{"formula": "SiI on the Si/Ti-terminated C54 TiSi2(131) surface (a < b < c setting)", "xc": "rev-vdW-DF2", "remark": "some starts fell apart, so it may be short-lived", "net adsorbate charge (Bader partitioning of the electron density) [e]": -0.51, "ΔΦ_ads at an area of 1.11 nm² per adsorbate [eV]": 0.31, "highest harmonic vibrational frequency of the adsorbate [cm-1]": 279}
{"formula": "Zn_5 on clean RuAl(110)", "case": "lowest form found, unreacted with the surface", "xc": "RPBE", "remark": "the same calculation in r2SCAN+rVV10 missed its lab check; a larger cell may hold a lower, longer shape", "dissociation energy for loss of one atom as an isolated adatom [eV]": 0.26}
{"formula": "a bilayer of WSiGeN4 (N-Ge-N-W-N-Si-N from the bottom) on WSi2N4 in AbBcBbA CbBaBbC stacking", "case": "sites lettered from the bottom, anions in capitals, strained to a common lattice", "xc": "HSE06-D3(BJ) on r2SCAN+rVV10 geometries", "remark": "not checked against measurements", "Δφ (electrostatic potential in vacuum, above minus below) [mV]": 546.7}
{"formula": "hydroxylated anatase TiO2(001) at a terminal OH coverage of 4.7 nm⁻²", "case": "Cl atom (bonded to Hf) of intact adsorbed HfCl4, coverage 0.78 per nm²", "xc": "HSE06 ΔSCF on r2SCAN+rVV10 geometries", "remark": "its lab check passed, but had no case like this; the real surface's full reconstruction is left out", "BE(Cl 2p3/2) relative to E_vac of the surface prior to adsorption (single-line experimental calibration) [eV]": 204.22}
{"formula": "molybdenum disilicide", "sg": "I4/mmm, tetragonal", "case": "interstitial phosphorus (P_{i}) diffusion, on the way P takes a site of Si and pushes that atom out", "xc": "PBEsol on rescaled r2SCAN geometries", "remark": "not checked against measurements", "Em (3D diffusion, without ZPE) [eV]": 1.59, "activation energy for three-dimensional migration including r2SCAN zero-point energy [eV]": 1.58}
{"formula": "amorphous Ga2O3", "case": "reaction Ga-O + HF → Ga-F + H-O of one molecule with one Ga-O bond, at one 1.84 Å bond picked for a low transition state, with the attacked Ga bonded to 4 O, and the leaving O to 3 Ga at angles of 94° and 118° to the bond, at the transition state", "xc": "r2SCAN+rVV10", "remark": "a learned potential made the glass; the attacked bond doesn't fully break", "attacked-Ga Bader charge [e]": 1.96, "QTAIM charge of the leaving O atom [e]": -1.29, "Bader charge q of the F from the incoming molecule [e]": -0.78, "Bader charge of the transferred hydrogen [e]": 0.69}
{"formula": "surface-hydroxylated m-ZrO2(-111) (4.5 OH_br/nm²)", "case": "C atom (bonded to N and 2 C; C-N 1.37 Å, C-C 1.40 to 1.41 Å) of intact adsorbed benzotriazole, coverage 0.75 per nm²", "xc": "PBEsol ΔSCF on r2SCAN+rVV10 geometries", "remark": "not checked against measurements; at best metastable, as a reacted form is lower; a bond of the surface opens", "core-level C 1s binding-energy shift (relative to C bonded to N and 2 C in gaseous benzotriazole, 1.38, 1.40 and 1.41 Å from its heavy neighbours) [eV]": -0.66}
{"formula": "cobalt", "sg": "Fm-3m, cubic", "case": "vacancy-trapped sulfur, ferromagnetic, vacancies in equilibrium, under 1 bar each of H2S and H2, if no compound forms", "xc": "RPBE", "remark": "not checked against measurements; it has a very soft mode at the vacancy, so its vibrations are rough", "log₁₀ solubility of S (S/host atomic ratio) at 100 °C": -16.4, "log₁₀ solubility of S (S/host atomic ratio) at 400 °C": -9.2, "log₁₀ solubility of S (S/host atomic ratio) at 800 °C": -5.7}
{"formula": "rutile TiO2 with 4 Ti replaced by P, plus 1 Ti vacancy, per 12 formula units", "case": "lowest arrangement found, stress-free, space group C2, the ideal rutile cell's axes a ≤ b", "xc": "PBEsol on r2SCAN+rVV10 geometries", "remark": "not checked against measurements; the rutile cell is partly reconstructed", "average phosphorus Born charge along a [e]": 4.74, "average Z*bb(P) [e]": 4.88, "mean Z*cc(P) [e]": 4.66, "average titanium Born charge along a [e]": 5.60, "average Z*bb(Ti) [e]": 5.96, "mean Z*cc(Ti) [e]": 5.57}
{"formula": "glassy La2Si2O7", "case": "reaction Si-O + CH3OH → Si-OCH3 + H-O of one molecule with one Si-O bond, at one 1.66 Å bond picked as typical, with the attacked Si bonded to 4 O, and the leaving O to 2 Si at an angle of 118° to the bond", "xc": "rev-vdW-DF2 on r2SCAN+rVV10 geometries", "remark": "barely checked against measurements; a learned potential made the glass; other bonds change too; probably about 0.2 eV too low, to judge by coupled cluster on molecules; the search is unsure in glasses with a metal; includes the molecule's move from another atom, where it may react more easily", "ΔE‡ relative to the molecule's lowest minimum beside the bond [eV]": 1.14}
{"formula": "hydroxylated m-HfO2(-111) with 2.3 terminal and 2.3 bridging OH groups per nm²", "case": "band of the umbrella of CH3 bonded to Al and Hf (one mode per cell) at the reacting site after the step O-H* + AlMe3 → O-AlMe2* + CH4, 1.3 nm² cell", "xc": "r2SCAN+rVV10", "remark": "not checked against measurements; the product may have lower forms", "infrared intensity per cell for polarization perpendicular to the surface [km/mol]": 2.2}
{"formula": "bare (0001) face of beta-Si3N4", "case": "C atom (in C8H12Pt; bonded to 3 H and Pt; C-Pt 2.05 Å) of reacted Pt(MeCp)Me3 (split into C9H15Pt (on N and Si) and H (on N)), coverage 0.67 per nm²", "xc": "HSE06 ΔSCF on r2SCAN+rVV10 geometries", "remark": "its lab check passed, but had no case like this; the surface is metastable, as it has a lower form; other products may be lower", "BE(C 1s) relative to E_vac of the surface prior to adsorption (single-line experimental calibration) [eV]": 289.62}
{"formula": "fluorinated bixbyite In2O3(111), with 10.1 F per nm²", "case": "recoil ejection of O from the surface, kick along the outward normal to the O atom, which has 3 O-In bonds to the surface and lies 1.27 Å below the highest atom, 1.78 nm² cell at 0 K", "xc": "PBEsol on r2SCAN geometries", "remark": "not checked against measurements", "ΔE for removal of neutral O to infinity (all atoms frozen) [eV]": 6.63}
{"formula": "Ge(100)-(2×1), with one H on each dimer atom", "case": "band of the rock of CH3 bonded to N (mixed with the rock of CH3 bonded to C; the lower in wavenumber of 2 such; 2 modes per cell) at the reacting site after the step Ge-H* + Hf(NEtMe)4 → Ge-NEtMe* + HfH(NEtMe)3, 1.3 nm² cell", "xc": "r2SCAN+rVV10", "remark": "not checked against measurements; the product may have lower forms", "infrared intensity per cell for polarization perpendicular to the surface [km/mol]": 0.7}
{"formula": "aluminum", "sg": "Fm-3m, cubic", "case": "chromium replacing aluminum at the 60-degree (1/2)⟨110⟩ dislocation, Burgers vector 1/2⟨110⟩, line along ⟨110⟩, glide plane (111), one defect per 8.5 Å of line", "xc": "PBEsol", "bulk value of the shortest Cr bond length [Å]": 2.74, "Löwdin atomic charge on Cr (bulk) [e]": 0.46, "Hirshfeld magnetic moment of Cr in the bulk [μB]": 0.68}
{"formula": "α-cristobalite SiO2(101) with 4.9 single silanols per nm²", "case": "reaction O-SiH(NMe2)2* + OH → O-SiH(NMe2)(NMeCH2)* + H2O (hydrogen abstraction by a radical; following O-H* + SiH(NMe2)3 → O-SiH(NMe2)2* + HNMe2; the grafted Si is bonded to one O of the surface), 1.63 nm² cell", "xc": "rev-vdW-DF2//r2SCAN+rVV10", "remark": "not checked against measurements", "reaction energy with reactants and products at infinite separation [eV]": -1.27, "reaction energy from isolated reactants to adsorbed products (before desorption) [eV]": -2.00, "desorption energy E_des of the gaseous product [eV]": 0.73}
{"formula": "4H-silicon carbide", "sg": "P63mc, hexagonal", "case": "boron–aluminum defect pair (BC–AlSi), 4H polytype, charge +4, C3v symmetry, local vibrational mode: the 2nd highest of 2, mostly of atoms other than the defect's B, in a phonon gap", "xc": "HSE06 at r2SCAN's lattice", "remark": "its lab check passed, but had no case like this", "vibrational frequency in the harmonic approximation [cm-1]": 679}
{"formula": "InGaZnO4", "sg": "P2/m", "case": "N on O's site next to Sn on Ga's site, with its cations ordered, on the O site with 2 Ga + 2 Zn neighbours at a mean 2.03 Å, net spin 1 μB at charge +1 and 0 μB at charge 0, in a metastable form at charge 0", "xc": "r2SCAN + one-dimensional multiphonon theory with HSE06 coupling", "remark": "other routes probably dominate; depends on where the coupling is taken; such values missed their lab check badly, and real capture can be far faster", "direct non-radiative multiphonon capture cross-section for electrons at 300 K, defect initially in charge state +1 [cm²]": 8.4e-15}
{"formula": "uncovered (110) face of molybdenum", "case": "band of the antisymmetric C-H stretch of CH3 bonded to Mo and Si (2 modes per cell) at the reacting site before the step Cl* + SiMe3* → SiMe3Cl (earlier: SiMe3Cl dissociates at its bond to Cl), 1.1 nm² cell", "xc": "rev-vdW-DF2", "average interatomic distance in the bonds that stretch [Å]": 1.103}
{"formula": "the reaction RuO(CH2CHCHCH2)* → Ru(CH2CHCHCH2)* + O* on Ru(10-15) precovered with 8.9 O per nm²", "case": "1.35 nm² cell", "xc": "optB88-vdW//rev-vdW-DF2", "remark": "this method puts whole depositions too far uphill; the layer rearranges into a higher form than its reference, and a lower one may exist; the search may have missed a lower arrangement of the layer", "ΔE of reaction with adsorbates at infinite separation [eV]": -0.11}
{"formula": "8-formula-unit perovskite SrZrO3 cell containing 1 Mg and 1 W in place of Zr atoms", "case": "lowest arrangement found, stress-free, space group P-1", "xc": "r2SCAN+rVV10", "remark": "not checked against measurements", "average bond length at the Mg sites [Å]": 2.090, "shortest Mg–X bond (X = any bonded atom) [Å]": 2.051, "Mg effective coordination number": 5.7, "largest magnesium shift from the ideal position [Å]": 0.00, "largest oxygen shift from the ideal position [Å]": 0.52}
{"formula": "reaction CuI* + H* → Cu* + HI* on Al/Cu-terminated θ-CuAl2(101)", "xc": "harmonic transition-state theory on rev-vdW-DF2", "remark": "this method missed its lab check on barriers; only an estimate, as no saddle converged", "log10 k_fwd (s⁻¹ per site, unit coverages) at 200 °C": -4.6, "log10 k_fwd (s⁻¹ per site, unit coverages) at 300 °C": -1.6, "log10 k_fwd (s⁻¹ per site, unit coverages) at 400 °C": 0.6, "log10(k_rev/s⁻¹) at 300 °C, per site at unit coverages": 11.4}
{"formula": "reaction (EtCp)* → cyclo[C(CHCH3)CHCHCHCH]* + H* on Al-terminated NiAl(100)", "xc": "harmonic transition-state theory on RPBE//rev-vdW-DF2", "lg(k_fwd/s⁻¹) at 200 °C": 5.0, "lg(k_fwd/s⁻¹) at 300 °C": 6.4, "lg(k_fwd/s⁻¹) at 400 °C": 7.4, "log10(k_rev/s⁻¹) at 300 °C, per site at unit coverages": 3.9}
{"formula": "I-terminated Si(100)-(2×1) (one I per dimer atom)", "case": "etch step (*Si)2(*SiI)SiI + HF(g) → (*Si)2(*SiI)SiF + HI(g) (HF replacing I), 1.18 nm² cell", "xc": "HSE06-D3(BJ)//r2SCAN+rVV10 with a CCSD(T) cluster correction", "remark": "not checked against measurements; includes the strain of a crowded layer", "E_ads = E(surface + reactant) − E(surface) − E(reactant) [eV]": -0.18, "ΔE_rxn with reactants and products at infinite separation [eV]": -0.15, "reaction energy from separated reactants to adsorbed products [eV]": -0.51, "desorption energy of the gas-phase product [eV]": 0.36}